Calculated properties

Formula	Case	Method	Remark	Result
a-La₂Si₂O₇	reaction La-O + HBr → La-Br + H-O of one molecule with one La-O bond, at one 2.64 Å bond picked for a low product, with the attacked La bonded to 9 O, and the leaving O to 3 La at angles of 95° and 138° to the bond, before the molecule comes	r²SCAN+rVV10	a learned potential made the glass	net atomic charge on the attacked La (Bader) 2.23 e; Bader charge of the leaving oxygen -1.31 e
a-La₂O₃	reaction La-O + NH3 → La-NH2 + H-O of one molecule with one La-O bond, at one 2.34 Å bond picked as typical, with the attacked La bonded to 7 O, and the leaving O to 4 La at angles of 96°, 102° and 102° to the bond, at the transition state	r²SCAN+rVV10	a learned potential made the glass; other bonds change too; the attacked bond doesn't fully break; a higher saddle may lie on the way	net atomic charge on the attacked La (Bader) 2.06 e; Bader charge of the leaving oxygen -1.35 e; atoms-in-molecules (AIM) net charge of the molecule's nitrogen -1.32 e; Bader charge on the transferred H atom 0.51 e